Calculated properties

DD-RSH-CAM predicts that an Ag-on-Si substitution in hafnon (hafnium orthosilicate) has a luminescence band width at 300 K for capture of an electron by the defect with charge -1 of 0.72 eV.
DFT-HSE06 predicts that W in an interstitial position in ordered Mg0.25Zn0.75Se in P-43m (chemically ordered alloy) (remark: a lower state may be missing; this method missed its lab check on levels) has a luminescence band width at 300 K for capture of an electron by the defect with charge +3 of 0.29 eV.
DFT-HSE06 gives Mo in an interstitial position in ordered Mg0.125Zn0.875Se in F-43m (chemically ordered alloy) (remark: a lower state may be missing; this method missed its lab check on levels) a PL band width W(300 K) for hole capture by the +1 state of 0.29 eV.
DD-RSH-CAM predicts that Fe on Ga's site in Ga3AlP4 in P-43m (an ordered alloy) (remark: this method missed its lab check on levels) has a luminescence band width at 300 K for capture of an electron by the defect with charge 0 of 0.21 eV.
DD-RSH-CAM gives Ta in an interstitial position in ordered GeSe0.25S0.75 in P-1 (chemically ordered alloy) (remark: a lower state may be missing; this method missed its lab check on levels) a PL band width W(300 K) for hole capture by the +2 state of 0.28 eV.
DD-RSH-CAM gives Sr on Ge's site in rutile GeO2 in P42/mnm (remark: a charge may not be stable) a luminescence band width at 300 K for capture of an electron by the defect with charge -1 of 0.83 eV.
DFT-HSE06 gives a Ce-on-Pb substitution in tetragonal PTO (remark: not checked against measurements) a luminescence band width at 300 K for capture of an electron by the defect with charge +2 of 0.69 eV.
DFT-HSE06 predicts that a Nb-on-Y substitution in trigonal yttrium oxyfluoride has a PL band width W(300 K) for hole capture by the +1 state of 0.79 eV.